DFT results

According to r²SCAN+rVV10, CH3 on Si(100)-(2×1) with each dimer atom capped by a single Cl (molecularly adsorbed at 0.85 per nm²) (remark: not checked against measurements; a bond of the surface opens) has an adsorption energy (negative if bound) of -0.77 eV.
At the r²SCAN+rVV10//rev-vdW-DF2 level, O2 adsorbed on Ir(111) precovered with 1.9 CH2CHCH2 per nm² (1.03 nm² cell) (remark: the same calculation in rev-vdW-DF2 missed its lab check on clean surfaces) shows an adsorption energy (negative if bound) of -1.71 eV and a change in adsorption energy from the clean surface (positive if weaker) of -0.17 eV.
According to rev-vdW-DF2//r²SCAN+rVV10, CH2 adsorbate on a hydroxylated α-Al2O3(0001) surface with a bridging OH coverage of 15.3 per nm² (molecularly adsorbed at 0.73 per nm²) (remark: not checked against measurements; at best metastable, as a reacted form is lower in r2SCAN+rVV10) has an adsorption energy (negative if bound) of -1.70 eV.
At the rev-vdW-DF2 level, atomic I on Si-terminated IrSi(011) (axes b < a < c) (remark: this method missed its lab check) shows an adsorption energy (negative if bound) of -2.56 eV and a formation energy (against HI(g) and H2(g)) of -1.43 eV.